Simulation summary

amorphous InGaZnO4, O atom (bonded to 2 In and 1 Ga; 3.77 Å from the defect) (the lower in coupling of 2 such) at interstitial H (charge +1; as a hydroxyl; nearest metals Ga at 2.3 Å, In at 2.7 Å, In at 2.8 Å, Ga at 2.8 Å and In at 3.0 Å) by HSE06 on r2SCAN geometries (remark: such values missed their lab check; a learned potential made the glass) -> ¹⁷O quadrupole coupling constant (C_Q) 5.95 MHz